First-principles data

amorphous InGaZnO4 (cooled at 270 K/ps), In atom (bonded to 4 O; to 5 O without the defect; 2.45 Å from the defect) at an O vacancy (charge +2; the missing O was bonded to 2 In and 1 Ga; nearest metals Ga at 2.1 Å, In at 2.4 Å, In at 2.8 Å, Ga at 3.5 Å and In at 3.8 Å) / r²SCAN (remark: not checked against measurements; a learned potential made the glass; includes a lasting rearrangement of the glass; without the cell's charged background, about 0.2 eV higher per unit of positive charge; with the core hole its sign may differ) / In 1s XPS binding energy shift (initial-state approximation) referenced to the mean of all In sites in the defect-free film: 0.93 eV / ΔE_B(In 1s, initial state) with respect to the same site in the defect-free cell: 0.79 eV